Calculated properties

When VMo3S7Se (Cm) is calculated with HSE06+D3(BJ), the density of states within about 0.4 eV of the Fermi level is 0.191 states/eV per atom.
When VMo2PtS8 (P2/m) (lattice parameters set to VMo2PtSe8 values) is calculated with rev-vdW-DF2, the density of states within about 0.4 eV of the Fermi level is 0.551 states/eV per atom, the spin polarisation near the Fermi level is 32.33 % and the largest spin moment on one atom is 1.126 μB.
When Pb6Hg2TeSSe6 (I4mm) is calculated with PBEsol, the density of states within about 0.4 eV of the Fermi level is 0.227 states/eV per atom.
When TiNb3S4Se4 (P3m1) is calculated with rVV10 (remark: doubtful: two programs disagree under rVV10), the density of states within about 0.4 eV of the Fermi level is 0.556 states/eV per atom and the largest spin moment on one atom is 0.377 μB.
We ran r2SCAN on Ni5In (Cmmm) (ferromagnetic) and found that its density of states within about 0.4 eV of the Fermi level is 0.986 states/eV per atom, its spin polarisation near the Fermi level is -60.01 % and its largest spin moment on one atom is 0.579 μB.
We ran r2SCAN on Pb2Ge3HgTe6 (C2/m) (lattice parameters set to Pb2Sn3HgTe6 values) and found that its density of states within about 0.4 eV of the Fermi level is 0.360 states/eV per atom.
We ran MVS on HfZr2Pt4Ge4 (Immm) (remark: doubtful: the average over energy may be far from the value at the Fermi level itself, and can even change the other way) and found that its density of states within about 0.4 eV of the Fermi level is 0.314 states/eV per atom.
When ScPd2Ni (P4/mmm) (ISPIN = 1) is calculated with PBEsol, the density of states within about 0.4 eV of the Fermi level is 0.960 states/eV per atom and the energy relative to the ferromagnetic start is 0.37 meV per Ni atom.
When YMn3Al9 (C2/m) is calculated with PBEsol, the density of states within about 0.4 eV of the Fermi level is 0.577 states/eV per atom.
When Fe2Co7Pt3 (Cm) (-3% biaxial strain parallel to (001), zero out-of-plane strain) is calculated with PBEsol, the density of states within about 0.4 eV of the Fermi level is 1.083 states/eV per atom, the spin polarisation near the Fermi level is -32.21 %, the largest spin moment on one atom is 2.583 μB, the energy relative to the unstrained cell is 40.62 meV/atom and the mean in-plane stress, positive in tension is -19.87 GPa.
When Ba2Mg4CoPt (Pm) is calculated with PBEsol, the density of states within about 0.4 eV of the Fermi level is 0.761 states/eV per atom, the spin polarisation near the Fermi level is -8.85 %, the largest spin moment on one atom is 0.448 μB and the energy relative to the Amm2 order with 67% unlike pairs is -0.878 meV/atom.
When HfZr3P4 (P-3m1) (P-3m1 order with 20% unlike pairs) is calculated with r2SCAN, the density of states within about 0.4 eV of the Fermi level is 0.297 states/eV per atom and the energy relative to the P3m1 order is 0.027 meV/atom.
When Hf2ZrScNb4 (Cm) is calculated with HSE06, the density of states within about 0.4 eV of the Fermi level is 1.035 states/eV per atom.
We ran r2SCAN+rVV10 on Au9Li2Cu (Cmmm) and found that its density of states within about 0.4 eV of the Fermi level is 0.258 states/eV per atom.
We ran LDA on Ge8SiC7 (P3m1) (pressure: 2 GPa) and found that its density of states within about 0.4 eV of the Fermi level is 0.234 states/eV per atom.
We ran MS-PBEl on NiTi (P-3) (uniaxially strained by +1% along [0001]) and found that its density of states within about 0.4 eV of the Fermi level is 1.077 states/eV per atom.